Crystal	Space group	Case	Functional	Remark	Impurity–vacancy binding energy (positive if attractive) [eV]
TaSi2 (tantalum disilicide)	P6_222	vacancy-assisted Nb migration, on Ta's site, paired with a vacancy of Ta	PBEsol on r²SCAN geometries	not checked against measurements	0.00
OsAl	Pm-3m	vacancy-assisted Mo migration, starting from Mo on Os's site and a vacancy of Os, whose lowest pair has Mo moved to Al's site	DFT-r2SCAN	not checked against measurements; the host rearranges differently round the pair and the lone vacancy	0.63
NbB2 (niobium diboride)	P6/mmm	vacancy-assisted Li migration, on Nb's site, paired with a vacancy of Nb	PBEsol on r²SCAN geometries	not checked against measurements	0.01
Ru2Al3	I4/mmm	vacancy-assisted Pt migration, on Ru's site, paired with a vacancy of Ru	PBEsol on r²SCAN geometries	not checked against measurements	0.18
RuTi	Pm-3m	vacancy-assisted Pd migration, on Ti's site, paired with a vacancy of Ti	DFT-r2SCAN	not checked against measurements; may not be converged with the cell's size	-0.27
Ti2CN	I4_1/amd	V(Ti)-mediated Be(Ti) diffusion, an ordered alloy	optB86b-vdW on r²SCAN geometries	not checked against measurements	0.03
Au	Fm-3m	Si migration by the vacancy mechanism, on Au's site, paired with a vacancy of Au	DFT-r2SCAN	not checked against measurements; the host rearranges differently round the pair and the lone vacancy	0.24
MoP (molybdenum phosphide)	P-6m2	vacancy-assisted Ta migration, on Mo's site, paired with a vacancy of Mo	PBEsol on r²SCAN geometries	not checked against measurements; a structure wasn't relaxed in its final electronic state	0.06
Nb4N3	I4/mmm	In migration by the vacancy mechanism, on Nb's site, paired with a vacancy of Nb	optB86b-vdW on r²SCAN geometries	not checked against measurements; the host rearranges differently round the pair and the lone vacancy	0.77
V2N	P-31m	Mg migration by the vacancy mechanism, on V's site, paired with a vacancy of V	DFT-r2SCAN	not checked against measurements	0.26
ScAl	Pm-3m	vacancy-assisted K migration, on Al's site, paired with a vacancy of Al	PBEsol on r²SCAN geometries	not checked against measurements	0.50
W2C (ditungsten carbide)	P-31m	vacancy-assisted Au migration, on W's site, paired with a vacancy of W	DFT-r2SCAN	not checked against measurements	0.71
Mo2C	Pbcn	Pd migration by the vacancy mechanism, on Mo's site, paired with a vacancy of Mo, axes a < c < b	PBEsol on r²SCAN geometries	not checked against measurements	0.45
ZrC (zirconium carbide)	Fm-3m	vacancy-assisted Co migration, on C's site, paired with a vacancy of C	DFT-r2SCAN	not checked against measurements	0.18
V2AlC	P63/mmc	Zn migration by the vacancy mechanism, on Al's site, paired with a vacancy of Al	RPBE on r²SCAN geometries	not checked against measurements	-0.05
ZrN (zirconium nitride)	Fm-3m	vacancy-assisted Y migration, on Zr's site, paired with a vacancy of Zr	RPBE on r²SCAN geometries	not checked against measurements	0.03
Ta2N (ditantalum nitride)	P-31m	vacancy-assisted Os migration, on Ta's site, paired with a vacancy of Ta	optB86b-vdW on r²SCAN geometries	not checked against measurements	0.58
VN (vanadium nitride)	P-6m2	vacancy-assisted Li migration, on V's site, paired with a vacancy of V	RPBE on r²SCAN geometries	not checked against measurements; a structure wasn't relaxed in its final electronic state	0.41
TaC (tantalum carbide)	Fm-3m	vacancy-assisted Fe migration, on C's site, paired with a vacancy of C	DFT-r2SCAN	not checked against measurements	0.08
NbC (niobium carbide)	Fm-3m	vacancy-assisted Au migration, on Nb's site, paired with a vacancy of Nb	PBEsol on r²SCAN geometries	not checked against measurements; the ideal crystal is unstable in this method; the host rearranges differently round the pair and the lone vacancy	1.35
Ti3SiC2	P63/mmc	Sc migration by the vacancy mechanism, on Si's site, paired with a vacancy of Si	RPBE on r²SCAN geometries	not checked against measurements	-0.06
MoC	P-6m2	Ir migration by the vacancy mechanism, on Mo's site, paired with a vacancy of Mo	PBEsol on r²SCAN geometries	not checked against measurements	0.51
ZrSi2 (zirconium disilicide)	Cmcm	vacancy-assisted Ga migration, on Si's site, paired with a vacancy of Si, axes c < a < b	PBEsol on r²SCAN geometries	not checked against measurements	-0.09
Ti2AlC	P6_3/mmc	vacancy-assisted Ir migration, on Al's site, paired with a vacancy of Al	DFT-r2SCAN	not checked against measurements	0.35